[ωB97M-V//ωB97X-D3(BJ)] electron-impact fragmentation of YBr3 gas into the cation YBr2⁺ and the atomic anion Br⁻ (remark: not checked against measurements): thermochemical threshold energy at 0 K = 7.92 eV
[scalar-relativistic Hartree-Fock] an isolated pair of neutral Cs atoms, lowest electronic state found, head-on collision, by centre-of-mass energy (remark: not checked against measurements): distance of closest approach (at 1 eV) = 3.341 Å, distance of closest approach (at 3 eV) = 2.754 Å, distance of closest approach (at 10 eV) = 2.249 Å, distance of closest approach (at 30 eV) = 1.841 Å, distance of closest approach (at 100 eV) = 1.414 Å, distance of closest approach (at 300 eV) = 1.062 Å
[PBEsol (partly with r²SCAN force constants) + T-matrix and Boltzmann transport] zinc-blende Ge0.5Si0.5, Sb incorporated on the Ge sublattice (Sb_Ge), modeled as ordered, q = +1 defects at 1E20/cm³, no phonon scattering by electrons or holes (remark: the same calculation in r2SCAN missed its lab check on dopants that give free carriers; the real, disordered material conducts heat much less well): reduction of the lattice thermal conductivity at 300 K = 38 %, added thermal resistivity at 300 K = 5.5 m K/kW
[scalar-relativistic Hartree-Fock] an isolated pair of neutral Te and W atoms, lowest electronic state found, head-on collision, by centre-of-mass energy (remark: not checked against measurements; lacks spin-orbit coupling, which matters here): distance of closest approach (at 1 eV) = 2.165 Å, distance of closest approach (at 3 eV) = 2.043 Å, distance of closest approach (at 10 eV) = 1.833 Å, distance of closest approach (at 30 eV) = 1.586 Å, distance of closest approach (at 100 eV) = 1.279 Å, distance of closest approach (at 300 eV) = 1.006 Å
[r²SCAN ΔSCF on r²SCAN+rVV10 geometries] SiO2(101) (α-cristobalite, single SiOH: 4.9 nm⁻²), N atom (in C7H20HfN3; bonded to 2 C and Hf; one of 2 alike) of the adsorbed product of the step O-Hf(NEtMe)3* + MeNH2 → O-Hf(NHMe)(NEtMe)2* + HNEtMe (earlier: Hf(NEtMe)4 binds at O-H and loses NEtMe as HNEtMe), surface coverage 0.61 nm⁻² (remark: not checked against measurements; the product may have lower forms): core-level N 1s binding-energy shift (relative to N bonded to 2 C and Hf in gaseous Hf(NEtMe)4) = 0.04 eV, initial-state part of the N 1s shift (relative to N bonded to 2 C and Hf in gaseous Hf(NEtMe)4) = 0.50 eV, final-state (screening) part of the N 1s shift (relative to N bonded to 2 C and Hf in gaseous Hf(NEtMe)4) = -0.46 eV
[r²SCAN+rVV10 on rescaled rev-vdW-DF2 geometries] substitutional Sb at the Ta site 4.2 Å below the Si-terminated TaSi2(10-12) surface (remark: the same calculation in rev-vdW-DF2 missed its lab check on pure metals; metastable, as a structure with a displaced host atom lies lower): substitution energy (Sb taken from gaseous SbH3 minus 3/2 H2, Ta returned to solid Ta) = 4.32 eV
[r²SCAN on r²SCAN+rVV10 geometries] (0001) face of wurtzite-structure ZnO after hydroxylation, carrying 5.6 OH bridges per nm², C atom (in C2H5O; bonded to 2 H, O and C) of reacted EtOH (split into C2H5O (on Zn) and H (on O)), surface coverage 0.92 nm⁻² (remark: the slab has an unscreened polarization field; other products may be lower): Bader charge of C (ground state) = 0.65 e, Bader charge of C (with the core hole, counting its charge) = -0.54 e, adsorbate's gain of Bader electrons with the core hole (which overstates the charge transfer) = 0.17
[transition-state theory on optB88-vdW//r²SCAN+rVV10] clean Ru(0001) surface, butanal adsorbed, in-plane cell area 1.01 nm², pressure of the gas 10 Pa (remark: not checked against measurements): log10 of the equilibrium fractional coverage by the intact molecule, ignoring reactions (250 °C) = -1.6
[r2SCAN] zinc-blende indium monoarsenide [F-43m], Li in an interstitial position (Li_i), net charge +1 e (remark: the host's gap nearly or wholly closes in this functional): on-site force constant of Li (in any direction) = 2.2 eV/Å²
[DD-PBE0 on HSE06 geometries] HfSiO4 (hafnium(IV) silicate) [I41/amd], vacancy on the O sublattice (V_O), charge -1, spin 1/2, about Cs symmetry, nucleus: Hf with 7 O at 2.14 to 2.76 Å, with the most spin (remark: this charge is never the stable one): net spin on the atom (in its Voronoi cell) = 0.392 electrons
[CCSD(T)//ωB97X-D3(BJ)] gaseous BHF, name: fluorohydridoboron: adiabatic ionization energy = 7.91 eV
[optB88-vdW//rev-vdW-DF2] H2O adsorbed on the Al-terminated θ-CuAl2(001) surface (remark: the same calculation in rev-vdW-DF2 missed its lab check): adsorption energy (negative if bound) = -0.60 eV